DFT results

Within SCAN, rhombohedral Ga2AlInO6 in #146 (remark: doubtful: it includes the strain energy of another functional's geometry) is found to have an enthalpy of mixing ΔH_mix from the R3 end members InAl3O6 and InGa3O6 of 2.792 meV atom⁻¹. rhombohedral GaAl2InO6 in #146 was studied in PBEsol+D3(BJ) (remark: doubtful: it includes the strain energy of another functional's geometry), where its enthalpy of mixing ΔH_mix from the R3 end members InAl3O6 and InGa3O6 equals 15.53 meV atom⁻¹.